Formula	Space group	Method	Reflectance at 450 nm [%]	Reflectance at 550 nm [%]	Reflectance at 633 nm [%]	Reflectance at 650 nm [%]
ZrAu4Al3	R-3m	DFT-r2SCAN	58	60	62	62
Li8Pr7Ge10	Cmmm	DFT-r2SCAN	46	47	47	47